Within DFT-PBEsol, ZrTiFe2Ir2Ga2 (space group I-4) is found to have a density of states within about 0.4 eV of the Fermi energy of 0.509 states/eV per atom and a total energy with respect to the P-4m2 configuration with 100% unlike-atom pairs of 98.46 meV per atom.

Within r2SCAN-L, ReWS3Se (space group P3m1) is found to have a density of states within about 0.4 eV of the Fermi energy of 0.343 states/eV per atom, a spin polarisation of the electronic states near the Fermi level of 46.74 % and a max. atomic spin moment ms of 0.769 μB.

Within AM05, Hf₂FeAl (space group P4/mmm, no. 123) (parallel spins) is found to have a density of states within about 0.4 eV of the Fermi energy of 0.666 states/eV per atom, a spin polarisation of the electronic states near the Fermi level of 31.79 % and a max. atomic spin moment ms of 1.124 μB.

Within r2SCAN+SOC, La₄Pd₃Rh (space group P-1, no. 2) (under biaxial strain of +2% in the (001) plane) is found to have a density of states within about 0.4 eV of the Fermi energy of 0.686 states/eV per atom.

CaCuAuSn2 (space group P2/c) was studied in SOGGA, where its density of states within about 0.4 eV of the Fermi energy equals 0.389 states/eV per atom.

Cu₄In₃Sn₃Sb₂ (space group R3m, no. 160) was studied in DFT-PBEsol, where its density of states within about 0.4 eV of the Fermi energy equals 0.389 states/eV per atom.

Within vdW-DF-cx, Sn₃Si₅C₆Ge₂ (space group P3m1, no. 156) (under biaxial strain of +1.6% in the (0001) plane) is found to have a density of states within about 0.4 eV of the Fermi energy of 0.119 states/eV per atom.

Within AM05, Zr2TiCo2Si3 (space group Cmc21) is found to have a density of states within about 0.4 eV of the Fermi energy of 0.794 states/eV per atom.

vanadium dioxide (space group Cmcm, no. 63) (under biaxial strain of +2.25% in the (001) plane) was studied in DFT-PBEsol, where its density of states within about 0.4 eV of the Fermi energy equals 0.419 states/eV per atom, its spin polarisation of the electronic states near the Fermi level equals 80.76 %, its max. atomic spin moment ms equals 1.576 μB, its strain energy per atom equals 8.367 meV per atom and its direction-averaged in-plane stress σip (positive for tension) equals 5.540 GPa.

TaMo₂PtSe₈ (space group P2/m, no. 10) was studied in GFN1-xTB (tight binding), where its density of states within about 0.4 eV of the Fermi energy equals 0.688 states/eV per atom.

Within DFT-r2SCAN, MgCu₅S₃Te₃ (space group P3m1, no. 156) is found to have a density of states within about 0.4 eV of the Fermi energy of 0.682 states/eV per atom.

C₃H₆N₁₀Te₃ (space group P1, no. 1) (pressurized to 2 GPa) was studied in TASK, where its density of states within about 0.4 eV of the Fermi energy equals 0.127 states/eV per atom.

Within rev-vdW-DF2, Sn₂WMoSe₈ (space group P3m1, no. 156) is found to have a density of states within about 0.4 eV of the Fermi energy of 0.297 states/eV per atom.

Within DFT-HSE06, Sr₃NbFe₂O₉ (space group P-3m1, no. 164) is found to have a density of states within about 0.4 eV of the Fermi energy of 0.087 states/eV per atom and a spin polarisation of the electronic states near the Fermi level of 99.95 %.

Within PBEsol+SOC, HfWO₄ (space group P-42₁m, no. 113) is found to have a density of states within about 0.4 eV of the Fermi energy of 0.354 states/eV per atom.

Within BEEF-vdW, Fe6IrPtAl8 (space group I4/mmm) is found to have a density of states within about 0.4 eV of the Fermi energy of 0.822 states/eV per atom, a spin polarisation of the electronic states near the Fermi level of -46.79 % and a max. atomic spin moment ms of 0.723 μB.

TaNb₅P₆ (space group Amm2, no. 38) was studied in DFT (LDA), where its density of states within about 0.4 eV of the Fermi energy equals 0.359 states/eV per atom.

CrBi₄Te₇ (space group C2/m, no. 12) (under biaxial strain of -0.8% in the (010) plane) was studied in DFT-PBEsol, where its density of states within about 0.4 eV of the Fermi energy equals 0.278 states/eV per atom, its spin polarisation of the electronic states near the Fermi level equals 48.24 %, its max. atomic spin moment ms equals 3.498 μB, its strain energy per atom equals 0.796 meV per atom and its direction-averaged in-plane stress σip (positive for tension) equals -0.480 GPa.

Within r2SCAN+SOC, ordered Sn₀.₅Ge₀.₅Pb₂ (space group P3m1, no. 156) is found to have a density of states within about 0.4 eV of the Fermi energy of 0.224 states/eV per atom.

Sb2O5 (space group Pbam) was studied in WC, where its density of states within about 0.4 eV of the Fermi energy equals 0.105 states/eV per atom.

BiNb₂Te₃ (space group P-3m1, no. 164) (in the BiSb₂Te₃ lattice) was studied in DFT-PBEsol (remark: doubtful: a control may not isolate what it is meant to, or may not be quite as described), where its density of states within about 0.4 eV of the Fermi energy equals 0.565 states/eV per atom.

CaRuCoO₆ (space group P-31m, no. 162) was studied in DFT-r2SCAN, where its density of states within about 0.4 eV of the Fermi energy equals 0.416 states/eV per atom, its spin polarisation of the electronic states near the Fermi level equals -25.14 % and its max. atomic spin moment ms equals 1.929 μB.

Hf₃NbSe₈ (space group P-6m2, no. 187) (in the Mo₃NbSe₈ lattice) was studied in r2SCAN+D3(BJ), where its density of states within about 0.4 eV of the Fermi energy equals 0.351 states/eV per atom.

HfNb2Pd15Si3 (space group Cmmm) (+1.6% uniaxial strain along [010], other dimensions held) was studied in DFT-r2SCAN, where its density of states within about 0.4 eV of the Fermi energy equals 0.604 states/eV per atom, its strain energy per atom equals 3.375 meV per atom and its tension-positive uniaxial stress equals 4.269 GPa.